DD-PBE0 on HSE06 geometries predicts that the Tcᵢ defect in silicon (charge: 0 e, spin state: S = 1/2, approximate point group: -42m (D2d)) (remark: sensitive to the k-mesh) has a spin population summed over all Si atoms of 0.60 electrons and a spin population summed over all Tc atoms of 0.40 electrons.